Calculated properties

The reaction Hf-O + H2 → Hf-H + H-O of one molecule with one Hf-O bond in glassy HfSiO₄ (at one 2.07 Å bond picked as typical, with the attacked Hf bonded to 6 O, and the leaving O to 1 Si and 2 Hf at angles of 100° and 141° to the bond) was studied in r2SCAN+rVV10 (remark: a learned potential made the glass), where its zero-point contribution to the precursor-state energy (referenced to the gas-phase molecule and pristine glass) equals 0.12 eV.
Within r2SCAN+rVV10, the reaction Si-O + H2O → Si-OH + H-O of one molecule with one Si-O bond in low-k organosilicate glass (SiCOH) with a 2:3 CH3:Si ratio (Si₂₇C₁₈O₄₅H₅₄ supercell) (at one 1.63 Å bond picked for a low transition state, with the attacked Si bonded to 4 O, and the leaving O to 2 Si at an angle of 126° to the bond) (remark: the glass is a bond-switching model) is found to have a zero-point contribution to the precursor-state energy (referenced to the gas-phase molecule and pristine glass) of 0.08 eV, a zero-point energy correction to the transition-state energy relative to the free gas and the empty glass of 0.00 eV and a zero-point energy correction to the reaction energy (relative to the free gas and the empty glass) of 0.08 eV.
The reaction Si-O + HCl → Si-Cl + H-O of one molecule with one Si-O bond in organosilicate glass (SiCOH) with CH3/Si = 1/3 (Si₃₀C₁₀O₅₅H₃₀ model) (at one 1.63 Å bond picked as typical, with the attacked Si bonded to 3 O and 1 C, and the leaving O to 2 Si at an angle of 144° to the bond) was studied in r2SCAN+rVV10 (remark: the glass is a bond-switching model), where its zero-point contribution to the precursor-state energy (referenced to the gas-phase molecule and pristine glass) equals 0.06 eV and its zero-point energy correction to the reaction energy (relative to the free gas and the empty glass) equals 0.14 eV.
Within r2SCAN+rVV10, the reaction Si-N + H2 → Si-H + H-N of one molecule with one Si-N bond in non-crystalline SiCN hydrogenated to 39 at.% H (cell formula Si₃₆N₂₂C₂₈H₅₄) (at one 1.78 Å bond picked as typical, with the attacked Si bonded to 3 N and 1 C, and the leaving N to 3 Si at angles of 120° and 125° to the bond) (remark: the glass is a bond-switching model) is found to have a zero-point contribution to the precursor-state energy (referenced to the gas-phase molecule and pristine glass) of 0.08 eV and a zero-point energy correction to the reaction energy (relative to the free gas and the empty glass) of 0.32 eV.
Within r2SCAN+rVV10, the reaction P-O + NH3 → P-NH2 + H-O of one molecule with one P-O bond in borophosphosilicate glass with three B and two P to 14 Si (modelled as Si28B6P4O75) (at one 1.57 Å bond picked as typical, with the attacked P bonded to 4 O, and the leaving O to 1 P and 1 Si at an angle of 138° to the bond) (remark: the glass is a bond-switching model; other bonds change too) is found to have a zero-point contribution to the precursor-state energy (referenced to the gas-phase molecule and pristine glass) of 0.19 eV.